Calculated properties

| compound | space group | system | method | mean surface energy γ [J/m2] | half the trace of the mean surface stress tensor (tensile positive) [N/m] |
|---|---|---|---|---|---|
| Y3Au2 | P4/mbm | (110) slab, outermost layer 2 Y, subsurface Y and, on the other side, outermost layer Y, subsurface Au | r2SCAN | 1.22 | 0.6 |
| Cd2Ge2As3P | C2 | (11-1) surface, ending in P over CdGe and, on the other side, ending in As over Ge | r²SCAN+rVV10 | 0.74 | 0.9 |
| ScCuSi | P-62m | (10-10) slab, outermost layer half a plane of Cu, subsurface Si and, on the other side, outermost layer half a plane of Cu, subsurface ScCuSi | r2SCAN | 1.89 | 0.8 |
| Ti15TaO32 | P-4m2 | (201) slab, outermost layer 8 O, subsurface Ti7Ta and, on the other side, outermost layer 8 O, subsurface 8 Ti | r²SCAN+U | 0.84 | 2.1 |